Calculated properties

[DFT (PBEsol)] η-N2Ti3 (remark: without LO-TO splitting): top zone-centre optical mode = 562 cm-1
[r2SCAN+rVV10] Al4AsN3 (No. 166): mean density of states in a window of roughly ±0.2 eV centred on E_F = 0.133 states/eV per atom